{"compound": "reaction 3 AlH3(N(CH3)3)(g) + MoF6(g) → Mo(s) + 3 AlHF2(g) + 3 N(CH3)3(g) + 3 H2(g)", "method": "ωB97M-V with measured sublimation enthalpies", "remark": "this method missed its lab check", "ΔH(298 K) of reaction [eV]": -7.08}